Calculated properties

| Crystal | Space group | Theory | 5 nm particle formation energy from slabs optimized with a machine learning potential rather than DFT [eV atom⁻¹] |
|---|---|---|---|
| Tl₂Ba₂Cu₃F₁₂ (thallium barium copper fluoride) | No. 201 | r2SCAN, with faces that a learned potential relaxed and DFT didn't | -2.558 |
| NaZn₃GaS₅ (sodium zinc gallium sulfide) | No. 19 | r2SCAN+rVV10, with faces that a learned potential relaxed and DFT didn't | -0.899 |